DFT results

* NiAs-type MgTe: DFT (r2SCAN) lattice constant a 4.208 Å, lattice constant c 6.865 Å, density 4.792 g/cm³, mean distance to the nearest neighbour 2.975 Å, shortest distance from Te to its first shell of neighbours 2.975 Å, longest distance from Te to its first shell of neighbours 2.975 Å [observed: MgTe (wurtzite, P63mc): density = 3.85 g/cm³]
* orthorhombic PbCu$_{2}$O$_{3}$ (Cmmm): hybrid DFT (HSE06) bulk modulus 106 GPa
* monoclinic AgAu$_{2}$TeSe$_{3}$I (Cm): TPSSh calculated smallest direct gap 1.440 eV
* trigonal Sc$_{2}$Au$_{3}$Zn (P$\bar{3}$m1): hybrid DFT (HSE06) volume 18.3 Å³ per atom
* NbReSeTe3 (P3m1): rVV10 spin polarisation near the Fermi level 5.75 %, shear modulus (Hill average) 18.56 GPa, Young's modulus (Hill average) 48.18 GPa, elastic constant C11 84.27 GPa, elastic constant C12 48.41 GPa, elastic constant C13 10.68 GPa
* Li2InGaSe4 (I-4), at 3 GPa: PBEsol+D3(BJ) volume 22.1 Å³ per atom
* LiVCoAl (F-43m), +1.2% biaxial strain in the (001) plane: DFT (r2SCAN) calculated band gap 0.41 eV
* AgAlS2 (P42/m), on the lattice of AgAlSe2: hybrid DFT (HSE06) mean distance to the nearest neighbour 2.311 Å, mean distance from the S site to its 3 nearest neighbours 2.320 Å
* Li2TiO3 (Cmmm): hybrid DFT (HSE06) density 3.329 g/cm³, mean distance to the nearest neighbour 1.960 Å, lattice constant a 3.954 Å, lattice constant b 9.349 Å, lattice constant c 2.961 Å, mean distance from the Ti site to its 6 nearest neighbours 1.962 Å [observed: Li2TiO3 (C2/c): density = 3.42 g/cm³]
* Ti3WCN3 (P4/mmm): WC density of states within about 0.2 eV of the Fermi level 0.440 states/eV per atom
* Au3Sn6BiSb2 (C2/m): DFT (r2SCAN) shortest distance from Sn to its first shell of neighbours 2.807 Å, longest distance from Sn to its first shell of neighbours 3.143 Å
* monoclinic In$_{4}$SiGe$_{3}$P$_{4}$ (Cm): PET-MAD-S 1.6 (machine-learned potential) elastic Debye temperature 307.5 K
* tetragonal NbIrCo$_{2}$ (P4/mmm): N12 bulk modulus 275 GPa
* tetragonal ScZrTi$_{2}$P$_{2}$ (I4mm): DFT (PBEsol) resistivity at 300 K 29.8 μΩ cm
* monoclinic InB$_{3}$N$_{4}$ (Cm): HISS (remark: doubtful) hole mass (harmonic mean over directions) 0.901 m_e
* tetragonal KMg$_{4}$SbBi$_{2}$ (P4/mmm), +1.6% [001] uniaxial strain: hybrid DFT (HSE06) mean transverse strain -0.172 %
* trigonal Rh$_{2}$In$_{3}$ (P$\bar{3}$m1), under 16 GPa: PET-OMat-S (machine-learned potential) lowest optical phonon at the zone centre (negative if imaginary) 119.4 cm⁻¹
* monoclinic HgZn$_{2}$CdSSe$_{3}$ (Cm), ε$_{biax}$ = -0.75% in the (001) plane: DFT (PBEsol) lowest optical phonon at the zone centre (negative if imaginary) 24.93 cm⁻¹
* trigonal SrPbCu$_{2}$As$_{2}$ (P$\bar{3}$m1): DFT (LDA) density of states within about 0.2 eV of the Fermi level 0.230 states/eV per atom
* AlBN2 (Pmc21), +1% biaxial strain in the (001) plane: DFT (r2SCAN) energy relative to the unstrained cell 2.633 meV/atom, mean in-plane stress, positive in tension 5.694 GPa
* monoclinic Cu$_{2}$CdSiO$_{4}$ (C2/m): DFT (PBEsol) calculated smallest direct gap 1.269 eV
* tetragonal CsNaMg$_{2}$As$_{2}$ (P4mm): DFT (LDA) hole mass (harmonic mean over directions) 0.546 m_e
* tetragonal WCuNi$_{2}$ (I$\bar{4}$m2): DFT (r2SCAN) lowest optical phonon at the zone centre (negative if imaginary) 172.4 cm⁻¹
* trigonal Ta$_{5}$W (P$\bar{3}$m1), under 8 GPa: DFT (PBEsol) (remark: without LO-TO splitting) top optical phonon 191 cm⁻¹